monoclinic HfO₂ (#14), Rh(Hf) center, total magnetization (μB): 1 for q = 0, 0 for q = -1
functional: HSE06 + one-dimensional multiphonon theory
remark: the host also self-traps holes; from an extrapolated curve; other routes probably dominate; such values missed their lab check badly, and real capture can be far faster
direct multiphonon capture cross-section at 300 K (hole capture at charge -1): 1.1e-17 cm²
direct multiphonon capture cross-section at 150 K (hole capture at charge -1): 9.2e-18 cm²
direct multiphonon capture cross-section at 450 K (hole capture at charge -1): 2.1e-17 cm²
direct multiphonon capture coefficient at 300 K (hole capture at charge -1): 7.4e-11 cm³/s
activation energy of the capture cross-section near 300 K (hole capture at charge -1): 0.03 eV